Calculated properties

PBEsol predicts that Ti₄₈Al₁₂C₄₀ in the amorphous state (quenched from the melt) (remark: some light atoms bonded to each other; a learned potential made the glass) has a mass density ρ of 4.37 g/cm³.

HSE06 predicts that Ge on Ga's site with added H near the interface of Al2O3 on GaN(0001) (3.5 Å inside GaN from interface 1, Al₂O₃/GaN on the (0001) Ga face) (remark: one site in one model; the passivant doesn't stay bonded at the defect; its depth differs with its charge; this method missed its lab check) has a defect transition level (+2/0) above EV of GaN of 2.98 eV.

r2SCAN+rVV10 gives the etch step *GeF + HF(g) → *GeF-F + H (on 1 O) (HF splitting its H-F bond; once the site has reacted with 1 HF) on bare GeO₂ rutile (110) (1.07 nm² supercell) (remark: other bonds change too; sensitive to the slab's thickness; charges from the smooth valence density) a Bader effective charge of the reacting Ge atom at the reaction's saddle point of 2.56 e, a Bader effective charge of the reacting O atom at the reaction's saddle point of -1.24 e, a Bader effective charge of the reacting F atom at the reaction's saddle point of -0.78 e and a Bader effective charge of the reacting H atom at the reaction's saddle point of 0.74 e.

PW6B95-D3(BJ)//ωB97X-D3(BJ) gives WOF₄ + SiCl₄ → WOClF₃ + SiCl₃F (gas-phase ligand exchange) (remark: not checked against measurements) a heat of reaction ΔH at 298 K of -28.5 kJ mol⁻¹.

DD-r2SCAN predicts that a vacancy of O in MgO (space group Fm-3m) (net spin 0 μB at charge +2 and 1 μB at charge +1) has a total mass-weighted distortion ΔQ (+2/+1) of 1.44 amu^½ Å and a maximum ionic displacement between the +2 and +1 charge states of 0.10 Å.

r²SCAN predicts that barium difluoride (space group Fm3̄m, no. 225) (cubic fluorite, shear plane (001), shear direction [110], all other σij = 0) has a Cauchy shear stress at 1.4% shear strain of 0.37 GPa, a Cauchy shear stress at 3.5% shear strain of 0.91 GPa, a Cauchy shear stress at 7% shear strain of 1.81 GPa, a Cauchy shear stress at 10.5% shear strain of 2.64 GPa, a Cauchy shear stress at 14% shear strain of 3.43 GPa and a Cauchy shear stress at 17.5% shear strain of 4.09 GPa.

RPBE predicts that beryllium selenide (space group F4̄3m, no. 216) ([110] tensile deformation with full transverse and shear relaxation) (remark: the same calculation in r2SCAN missed its lab check) has a tensile σ_ideal (first true-stress peak) of 14.1 GPa.

r2SCAN on r2SCAN+rVV10 geometries predicts that reacted GaMe3 (split into C2H6ClGa (with Cl from the slab, on Cl) and CH3 (on Ge)) on Cl/Si₀.₅Ge₀.₅(100)-(2×1) with two Cl per dimer, one on each atom (adsorbate coverage of 0.82 per nm²) (remark: one random arrangement of the alloy; other products may be lower) has a vacuum level (VL) shift due to the adsorbate, referenced to the adsorbate-free surface of -0.70 eV.

rev-vdW-DF2 predicts that the reaction SiHCl₃* → SiCl₃* + H* on Ni-terminated δ-Ni₂Si(100) (axes b < a < c) precovered with 5.7 CO per nm² (1.05 nm² surface supercell) (remark: this method missed its lab check on clean surfaces' barriers; the layer rearranges into a higher form than its reference, and a lower one may exist) has a transition-state energy referenced to the vapor-phase reactant of -0.46 eV and a transition-state destabilisation relative to the clean surface, both energies referenced to the gas (positive = less stable) of 1.07 eV.

RPBE//rev-vdW-DF2 predicts that the reaction Zr(N(CH3)2)4* → Zr(N(CH3)2)3* + N(CH3)2* on Al-terminated D023-ZrAl3(110) has an ETS − EIS, with the adsorbed reactant as initial state of 0.27 eV and a transition-state energy referenced to the vapor-phase reactant of 0.10 eV.

r²SCAN gives an O atom (bonded to 1 In and 3 Zn; 3.80 Å from the defect) at interstitial H (charge -1; as a hydroxyl; nearest metals Ga at 2.3 Å, Zn at 2.6 Å, Ga at 2.6 Å, In at 2.8 Å and In at 2.8 Å) in amorphous 2:1:3 indium-gallium-zinc oxide (remark: not checked against measurements; a learned potential made the glass; metals trap two of the electrons, and in HSE06 such forms are almost never as stable as charge +1; includes a lasting rearrangement of the glass; without the cell's charged background, about 0.2 eV higher per unit of positive charge; with the core hole its sign may differ) an initial-state O 1s binding energy relative to the average for oxygen in the defect-free film of -0.12 eV and an initial-state O 1s core-level binding energy shift relative to the same atom in the defect-free structure of -0.05 eV.

PBE0-D3(BJ) on r2SCAN+rVV10 geometries predicts that the reaction Ga-O + H2O → Ga-OH + H-O of one molecule with one Ga-O bond in amorphous InGaZnO4 (at one 1.84 Å bond picked as typical, with the attacked Ga bonded to 4 O, and the leaving O to 2 Ga and 1 Zn at angles of 115° and 122° to the bond) (remark: barely checked against measurements; a learned potential made the glass; other bonds change too; probably about 0.2 eV too low, to judge by coupled cluster on molecules; the search is unsure in glasses with a metal; the attacked bond doesn't fully break; a higher saddle may lie on the way) has a saddle-point energy (isolated molecule + pristine glass taken as zero) of 1.66 eV.